[PET-OMAD-S (machine-learned potential)] YSc2Hf3C5N (P1): cell volume per atom = 12.7 Å3/atom
[MS-PBEl] HfZrCS (P-6m2), point defect V_S^× (next to 6 Zr), pure-element reservoirs, 32-atom supercell (remark: doubtful: it includes the strain energy of another functional's geometry): formation energy = 4.00 eV
[r2SCAN+D3(BJ)] gamma-indium monoselenide (R3m), point defect Ir_Se (site 1 of 2), 12.5% Ir-doped: lattice parameter a = 4.083 Å, length of lattice vector c = 22.55 Å, mean dopant–neighbour distance over the 3 closest atoms = 2.614 Å, change in average atomic volume = -8.200 %
[HISS] ordered InP0.5Sb0.5(10-10) (P-3m1), 3.4 Å thin film (remark: doubtful): electronic density of states near the Fermi level (within about 0.2 eV) = 0.228 states/eV per atom
[r2SCAN] MnCN2 (R-3m), S substituting for N, 1 in 16: energy of substitution = 2.95 eV
[r2SCAN] Hf8Al2C3N3 (P-3m1), point defect O_N (site 2 of 2), sublattice concentration 1/9: electronic density of states near the Fermi level (within about 0.4 eV) = 0.263 states/eV per atom
[r2SCAN+D3(BJ)] 2H-niobium diselenide: lattice parameter a = 3.460 Å, length of lattice vector c = 12.56 Å [measured: a = 3.44 Å]
[vdW-DF2] Hf3CoSi3 (C2/m), point defect Ge_Si (next to 3 Co, 5 Hf and 1 Si), sublattice concentration 1/18: electronic density of states near the Fermi level (within about 0.4 eV) = 0.515 states/eV per atom
[r2SCAN] TiMo3Se8 (P-6m2), point defect H_i^×, supercell size: 36 atoms: electronic density of states near the Fermi level (within about 0.4 eV) = 0.206 states/eV per atom
[r2SCAN] KNiIrCl6 (P312), point defect H_i^×, supercell size: 27 atoms: max. displacement of host atoms = 0.557 Å
[HSE12s] Mg2HfIn (P4/mmm), point defect W_Hf, sublattice concentration 1/8: electronic density of states near the Fermi level (within about 0.4 eV) = 0.346 states/eV per atom
[SCAN+rVV10] KCrS2 (P-3m1), (10-10) surface, 9.3 Å film: CBM depth below vacuum = 3.33 eV
[HSE06] MnGa4Al (I4/mcm), neutral O interstitial, 24-atom cell: electronic density of states near the Fermi level (within about 0.4 eV) = 0.335 states/eV per atom, spin polarization around the Fermi energy = -32.27 %, largest local spin magnetic moment μ_spin = 2.940 μ_B
[HSE06] ScCuZnAl (F-43m), point defect Ti_Sc, sublattice concentration 1/8 (remark: doubtful: it includes the strain energy of another functional's geometry): energy of substitution = 0.88 eV
[r2SCAN] GeSi9C2 (Pmm2), neutral Si vacancy (site 6 of 9), 48-atom cell: mean outward NN displacement Δr around the defect = -0.299 Å, max. displacement of host atoms = 0.396 Å
[PBEsol] MgGa (Cmcm): electronic density of states near the Fermi level (within about 0.4 eV) = 0.300 states/eV per atom
[PBEsol] CsTlCu2Cl4(1 0 0) (I222), 14.7 Å thin film: CBM depth below vacuum = 2.96 eV
[HSE06] SrMgCu10 (Pmmm), neutral Cu vacancy (site 3 of 5), 24-atom cell: electronic density of states near the Fermi level (within about 0.4 eV) = 0.266 states/eV per atom
[r2SCAN-L] PtAu2Cu3 (C2/m), point defect Pt_Au^× (site 2 of 3), supercell size: 36 atoms: electronic density of states near the Fermi level (within about 0.4 eV) = 0.308 states/eV per atom
[HSEsol] 3R β-CuCNS, point defect W_Cu, sublattice concentration 1/8 (remark: doubtful): computed largest energy gap near the Fermi level = 0.819 eV [measured: CuCNS (β, R3m): optical gap = 3.6 eV (p-type, absorption edge at 345 nm, diffuse reflectance)]
[PBEsol] yttrium indium oxide (P63cm), point defect W_Y (site 2 of 2), sublattice concentration 1/6 (remark: doubtful): M_tot per cell = 1.688 μ_B, largest local spin magnetic moment μ_spin = 0.963 μ_B
[HSEsol] Zr3Nb2MoN6 (P-6m2): electronic density of states near the Fermi level (within about 0.4 eV) = 0.320 states/eV per atom, Voigt–Reuss–Hill shear modulus = 180.7 GPa, Hill Young's modulus EH = 456.8 GPa, C11 = 576.3 GPa, C12 = 210.5 GPa, C13 = 175.3 GPa
[SOGGA] CaPt2 (P63/mmc) (remark: doubtful: it includes the strain energy of another functional's geometry): ΔEf = -0.79 eV per atom
[HSE06] Cs2TiBr5I (I4mm): ΔEf = -1.67 eV per atom